According to RPBE + defect scattering theory, a substitutional Ta dopant in cubic iridium (Ir) (Fm-3m) (remark: spin-orbit coupling would change it) has a residual resistivity in the dilute limit of 2.61 μΩ cm per at.%. According to r2SCAN + defect scattering theory, W substituting for Mo in tetragonal molybdenum disilicide (MoSi2) (I4/mmm) (remark: not checked against measurements; only the initial slope, as a whole at.% may add far less; spin-orbit coupling would change it) has a residual resistivity in the dilute limit (averaged over directions) of 0.594 μΩ cm per at.%, a residual resistivity in the dilute limit (along a) of 0.783 μΩ cm per at.% and a residual resistivity in the dilute limit (along c) of 0.218 μΩ cm per at.%. According to r2SCAN + defect scattering theory, nitrogen displaced off-center from the palladium lattice site in orthorhombic palladium monosilicide (PdSi) (Pnma) (remark: not checked against measurements) has a residual resistivity in the dilute limit (averaged over directions) of 28.6 μΩ cm per at.%, a residual resistivity in the dilute limit (along a) of 21.1 μΩ cm per at.%, a residual resistivity in the dilute limit (along b) of 30.6 μΩ cm per at.% and a residual resistivity in the dilute limit (along c) of 34.1 μΩ cm per at.%. At the RPBE + defect scattering theory level, interstitial Cl in Pd2Al3 (P-3m1) (remark: not checked against measurements; a host atom left its site as it relaxed) shows a residual resistivity in the dilute limit (averaged over directions) of 31.1 μΩ cm per at.%. At the r2SCAN + defect scattering theory level, a substitutional Be dopant in cubic tungsten (W) (Im-3m) (remark: spin-orbit coupling would change it) shows a residual resistivity in the dilute limit of 8.92 μΩ cm per at.%. According to RPBE + defect scattering theory, a C interstitial defect in cubic ruthenium aluminide (RuAl) (Pm-3m) (remark: not checked against measurements) has a residual resistivity in the dilute limit of 3.53 μΩ cm per at.%. At the PBEsol + defect scattering theory level, Ga substituting for Cu in tetragonal copper dialuminide (CuAl2) (I4/mcm) (remark: not checked against measurements) shows a residual resistivity in the dilute limit (averaged over directions) of 1.01 μΩ cm per at.%. According to LAK + defect scattering theory, Cl substituting for Al in tetragonal Al3 Hf1 (I4/mmm) (D0_22-ordered, aluminum site at Wyckoff 2b) (remark: not checked against measurements) has a residual resistivity in the dilute limit (averaged over directions) of 19.4 μΩ cm per at.%. According to PBEsol + defect scattering theory, Ge on Zr's site in ZrSi2 (Cmcm) (remark: not checked against measurements) has a residual resistivity in the dilute limit (averaged over directions) of 20.9 μΩ cm per at.%. According to r2SCAN + defect scattering theory, a C interstitial defect in orthorhombic Rh2 Si1 (Pnma) (remark: not checked against measurements) has a residual resistivity in the dilute limit (averaged over directions) of 59.6 μΩ cm per at.%, a residual resistivity in the dilute limit (along a) of 66.3 μΩ cm per at.%, a residual resistivity in the dilute limit (along b) of 65.5 μΩ cm per at.% and a residual resistivity in the dilute limit (along c) of 46.8 μΩ cm per at.%. According to LAK + defect scattering theory, a substitutional Ni dopant in cubic elemental silver (Ag) (Fm-3m) has a residual resistivity in the dilute limit of 0.639 μΩ cm per at.%. According to PBEsol + defect scattering theory, Cl substituting for Si in cubic cobalt monosilicide (CoSi) (P2_13) (remark: not checked against measurements; only the initial slope, as a whole at.% may add far less; may not be converged with the cell's size) has a residual resistivity in the dilute limit of 536 μΩ cm per at.%. At the PBEsol + defect scattering theory level, nitrogen displaced off-center from the nickel lattice site in orthorhombic Al3 Ni5 (Cmmm) (the 4h Ni site, with the a axis shorter than b) (remark: not checked against measurements) shows a residual resistivity in the dilute limit (averaged over directions) of 35.5 μΩ cm per at.%. At the r2SCAN + defect scattering theory level, Ru on Zr's site in Al3Zr (I4/mmm) (D023 structure) (remark: not checked against measurements) shows a residual resistivity in the dilute limit (averaged over directions) of 62.3 μΩ cm per at.%, a residual resistivity in the dilute limit (along a) of 45.1 μΩ cm per at.% and a residual resistivity in the dilute limit (along c) of 96.8 μΩ cm per at.%. At the PBEsol + defect scattering theory level, carbon displaced off-center from the aluminum lattice site in cubic Al2 Lu1 (Fd-3m) (remark: not checked against measurements) shows a residual resistivity in the dilute limit of 24.4 μΩ cm per at.%. According to PBEsol + defect scattering theory, a Si-on-Ta antisite in tetragonal ditantalum silicide (Ta2Si) (I4/mcm) (remark: not checked against measurements; spin-orbit coupling would change it) has a residual resistivity in the dilute limit (averaged over directions) of 34.8 μΩ cm per at.%.